Calculated properties

Task: estimate the DFT-LDA result for Zn4As2S (P4/mmm).
Answer: density of states within about 0.2 eV of the Fermi level 0.327 states/eV per atom

Q: What does PBE+D3(BJ) give for TiSSe (P-3m1) (at the lattice parameters of SnSSe) (remark: doubtful)?
A: The density of states within about 0.2 eV of the Fermi level is 0.217 states/eV per atom.

Q: What does PBE+SOC give for ZrMoN2 (P-3m1)?
A: The density of states within about 0.2 eV of the Fermi level is 0.321 states/eV per atom and the mean Fermi velocity is 3.412 10⁵ m/s.

Task: estimate the GGA-PBEsol result for Mn3Fe3Ge2 (P-6m2) (uniaxial [0001] strain of -4.5%, laterally clamped).
Answer: density of states within about 0.2 eV of the Fermi level 0.868 states/eV per atom, spin polarisation near the Fermi level 2.77 %, largest spin moment on one atom 1.598 μB, energy relative to the unstrained cell 33.09 meV/atom and uniaxial stress, positive in tension -21.75 GPa

Task: estimate the LAK result for Li4NiHg2Sn (R3m) (+1.6% uniaxial strain along [0001], other dimensions held).
Answer: density of states within about 0.2 eV of the Fermi level 0.322 states/eV per atom

Task: estimate the DFT-LDA result for InGa2AsSb2 (P3m1) (+2.25% [0001]/[1-100] shear strain).
Answer: density of states within about 0.2 eV of the Fermi level 0.077 states/eV per atom, energy relative to the unstrained cell 1.197 meV/atom and shear stress 0.611 GPa

Task: estimate the PW91 result for Hg3PAs (P-6m2).
Answer: density of states within about 0.2 eV of the Fermi level 0.292 states/eV per atom

Q: What does GGA-PBE give for Sc2Ni2Sn (P4/mbm)?
A: The density of states within about 0.2 eV of the Fermi level is 0.708 states/eV per atom.